Formula  Symmetry  Theory  Drude plasma frequency [eV]
rhombohedral Mo7WK7O24  R3m  r2SCAN, from the optical spectrum  4.83
hexagonal Ti5GeN4  P63/mmc  r2SCAN, from the optical spectrum  3.34